First-principles data

crystal  symmetry  theory  result
CaYAuZn  F-43m  r²SCAN  shortest Ca–Au bond length 3.10 Å; shortest Ca–Zn bond length 3.10 Å; shortest Y–Au bond length 3.10 Å
CsNaPaS3  P21/m, No. 11  r2SCAN+rVV10  shortest Pa–S bond length 2.64 Å; shortest Na–S bond length 2.77 Å; shortest Cs–S bond length 3.37 Å
MoN2F5  Immm, No. 71  r2SCAN+U+rVV10  shortest N–N distance 1.09 Å; shortest Mo–F bond length 1.84 Å
KLiY2Cl8  P2/m, No. 10  r2SCAN+rVV10  shortest Li–Cl bond length 2.54 Å; shortest Y–Cl bond length 2.58 Å; shortest K–Cl bond length 2.95 Å
HoMnSi  Pnma, No. 62  r²SCAN  shortest Mn–Si bond length 2.54 Å; shortest Ho–Si bond length 2.95 Å
Ba8Ag2Au3  Cmmm  r²SCAN  shortest Ba–Au bond length 3.39 Å; shortest Ba–Ag bond length 3.47 Å
CaCo(SeO4)2  R-3  r2SCAN+U  shortest Se–O bond length 1.65 Å; shortest Co–O bond length 2.10 Å; shortest Ca–O bond length 2.79 Å
K3NdAs2S8  C2/c, No. 15  r2SCAN+rVV10  shortest As–S bond length 2.13 Å; shortest Nd–S bond length 2.86 Å; shortest K–S bond length 3.12 Å
KCu3F9  Amm2, No. 38  r²SCAN  shortest Cu–F bond length 1.88 Å; shortest K–F bond length 2.85 Å
SrPd3Zn2  P6/mmm, No. 191  r²SCAN  shortest Pd–Zn bond length 2.56 Å; shortest Sr–Zn bond length 3.27 Å
Ni9InAl2  P4/mmm, No. 123  r²SCAN  shortest Ni–Al bond length 2.48 Å; shortest Ni–Ni distance 2.48 Å; shortest Ni–In bond length 2.54 Å
Fr2NaScI6  Fm-3m, No. 225  r2SCAN+rVV10  shortest Sc–I bond length 2.87 Å; shortest Na–I bond length 3.08 Å; shortest Fr–I bond length 4.21 Å
CaCr2O4  Cmcm  r2SCAN+U  shortest Cr–O bond length 1.94 Å; shortest Ca–O bond length 2.24 Å
Ca3TaN3  Cmcm, No. 63  r²SCAN  shortest Ta–N bond length 1.94 Å; shortest Ca–N bond length 2.43 Å
AgZnSb  C2/m, No. 12  r²SCAN  shortest Zn–Zn distance 2.59 Å; shortest Ag–Zn bond length 2.68 Å; shortest Zn–Sb bond length 2.72 Å
AlH2P3O10  P21/c  r²SCAN  shortest H–O bond length 0.98 Å; shortest P–O bond length 1.49 Å; shortest Al–O bond length 1.84 Å
Tl3Dy3HfS8  R-3m, No. 166  r2SCAN+rVV10  shortest Hf–S bond length 2.58 Å; shortest Dy–S bond length 2.71 Å; shortest Tl–S bond length 3.18 Å
RbKTlCl3  P21/m, No. 11  r2SCAN+rVV10  shortest Tl–Cl bond length 3.01 Å; shortest K–Cl bond length 3.10 Å; shortest Rb–Cl bond length 3.28 Å
Hf2ZrAs2  P4/mbm, No. 127  r²SCAN  shortest Hf–As bond length 2.74 Å; shortest Zr–As bond length 2.79 Å
C13H13NO2  P21, No. 4  r2SCAN+rVV10  shortest H–N bond length 1.01 Å; shortest C–H bond length 1.08 Å; shortest C–O bond length 1.36 Å; shortest C–N bond length 1.39 Å
SrCoGa5  P4/mmm  r²SCAN  shortest Co–Ga bond length 2.49 Å; shortest Sr–Ga bond length 3.03 Å
Sr4CoTaO8  Cmmm, No. 65  r2SCAN+U  shortest Co–O bond length 1.90 Å; shortest Ta–O bond length 1.95 Å; shortest Sr–O bond length 2.45 Å
TlCd(NO2)3  R3, No. 146  r²SCAN  shortest N–O bond length 1.24 Å; shortest Cd–O bond length 2.43 Å; shortest Tl–O bond length 2.97 Å
chromium disilicide  Fddd, No. 70  r²SCAN  shortest Cr–Si bond length 2.45 Å
C16H16CuN2S4  P21/c, No. 14  r2SCAN+rVV10  shortest H–C bond length 1.08 Å; shortest N–C bond length 1.33 Å; shortest C–C distance 1.39 Å; shortest C–S bond length 1.72 Å; shortest Cu–S bond length 2.28 Å
YHf2Rh3  P4/mmm  r²SCAN  shortest Hf–Rh bond length 2.72 Å; shortest Y–Rh bond length 3.10 Å
AgGe2O2(AsO4)  C2/c, No. 15  r²SCAN  shortest Ge–O bond length 1.72 Å; shortest As–O bond length 1.82 Å; shortest Ag–O bond length 2.36 Å
K2TlYF6  R3, No. 146  r²SCAN  shortest Y–F bond length 2.17 Å; shortest K–F bond length 2.59 Å; shortest Tl–F bond length 2.66 Å
HgCdGeO4  Cmcm  r²SCAN  shortest Ge–O bond length 1.76 Å; shortest Hg–O bond length 2.09 Å; shortest Cd–O bond length 2.30 Å
C17H12FN3OS2  P-1, No. 2  r2SCAN+rVV10  shortest C–H bond length 1.08 Å; shortest C–O bond length 1.22 Å; shortest C–N bond length 1.31 Å; shortest C–F bond length 1.35 Å; shortest C–C distance 1.38 Å; shortest C–S bond length 1.73 Å
CaMgIn2Cl6  R-3, No. 148  r2SCAN+rVV10  shortest Mg–Cl bond length 2.49 Å; shortest Ca–Cl bond length 2.70 Å; shortest In–Cl bond length 3.19 Å
Y3NiPd2  P4/mmm, No. 123  r²SCAN  shortest Y–Ni bond length 2.95 Å; shortest Y–Pd bond length 3.01 Å